r2SCAN molecular dynamics predicts that one impact of a neutral 8 eV He atom on bare W(100) surface (perpendicular impact on a slab at 0 K, lateral offsets of 1.86 and 1.99 Å from two uppermost W atoms, depth positive below the highest host atom and negative above) (remark: one trajectory, not a mean) has a potential energy change at 102.7 fs of 0.77 eV. r2SCAN molecular dynamics predicts that the recoil ejection of OH from the surface of hydroxylated monoclinic HfO2(001), with 7.6 bridging OH per nm² (single trajectory, recoil energy 7.952 eV, whole OH group kicked along the outward surface normal, 2 O–Hf bonds to the surface, group's O atom 0.51 Å below the topmost atom, 1.06 nm² cell, 0 K) has a potential energy change at 56.94 fs of 5.76 eV. r2SCAN molecular dynamics predicts that one impact of a neutral 25 eV Ar atom on bare Si(100), with buckled dimers (p(2×2)) (incident along the normal, aimed at a point 0.1 Å from the middle of the widest gap between the top atoms, on a line that passes 2.00 Å from Si 1.4 Å below the top and 0.10 Å from Si 2.7 Å below the top, slab at 0 K, depths below the host's highest atom, negative above it) (remark: one trajectory, not a mean) has a potential energy change at 36 fs of 13.47 eV, a potential energy change at 50.5 fs of 9.73 eV, a potential energy change at 214.5 fs of 14.71 eV, a potential energy change at 382.5 fs of 11.08 eV, a potential energy change at 547.5 fs of 9.34 eV and a potential energy change at 682.5 fs of 8.31 eV. r2SCAN molecular dynamics predicts that one impact of a neutral 25 eV Ar atom on amorphous SiO2 (1.4 free OH nm⁻²) (incident along the normal, on a line that passes 1.52 Å from O 3.6 Å below the top and 1.12 Å from O 6.3 Å below the top, slab at 0 K, depths below the host's highest atom, negative above it) (remark: the total energy wasn't well conserved; one trajectory, not a mean; a learned potential made the glass) has a potential energy change at 37.5 fs of 4.30 eV, a potential energy change at 44.3 fs of 3.00 eV, a potential energy change at 67.5 fs of 15.09 eV, a potential energy change at 129 fs of 9.51 eV, a potential energy change at 250.5 fs of 6.06 eV and a potential energy change at 372 fs of 4.20 eV. r2SCAN molecular dynamics gives the recoil ejection of NH from the surface of β-Si3N4(0001) with 6.0 Cl and 6.0 NH per nm² (single trajectory, recoil energy 11.86 eV, whole NH group kicked along the outward surface normal, 2 N–Si bonds to the surface, group's N atom 1.88 Å below the topmost atom, 1.50 nm² cell, 0 K) a potential energy change at 150.34 fs of 10.03 eV, a potential energy change at 190.84 fs of 8.95 eV and a potential energy change at 222.34 fs of 7.95 eV. r2SCAN molecular dynamics predicts that one impact of a neutral 50 eV Ar atom on bare Cu(111) surface (at normal incidence, aiming point 0.1 Å from the center of the largest gap between surface atoms, line of incidence 1.36 and 1.47 Å from two surface Cu atoms, substrate at 0 K, depths relative to the highest substrate atom, positive into the substrate) (remark: one trajectory, not a mean) has a potential energy change at 22.7 fs of 20.59 eV, a potential energy change at 29.2 fs of 17.17 eV, a potential energy change at 90.4 fs of 26.40 eV, a potential energy change at 213.7 fs of 20.02 eV, a potential energy change at 301.7 fs of 16.57 eV and a potential energy change at 353 fs of 15.10 eV. r2SCAN molecular dynamics gives one impact of a neutral 14.3 eV Xe atom on bare Pt(111) surface (projectile launched 45° from the normal, aimed to miss one top-layer platinum atom by 1.72 Å and another by 1.99 Å, 0 K substrate, depths taken from the highest host atom, negative above it) (remark: one trajectory, not a mean) a potential energy change at 299 fs of 2.34 eV. r2SCAN molecular dynamics predicts that the recoil ejection of Si from the surface of pristine (100)-oriented Si0.5Ge0.5 surface with p(2×2)-ordered asymmetric dimers (outward normal impulse on the silicon atom, bound to the surface via 3 germanium neighbors and recessed 0.88 Å from the highest atom, recoil energy 6.391 eV, one trajectory in a 1.22 nm² cell at 0 K) has a potential energy change at 8.21 fs of 0.66 eV, a potential energy change at 17.22 fs of 1.70 eV, a potential energy change at 25.4 fs of 2.14 eV, a potential energy change at 36.09 fs of 3.11 eV, a potential energy change at 49.08 fs of 4.29 eV and a potential energy change at 66.27 fs of 5.12 eV.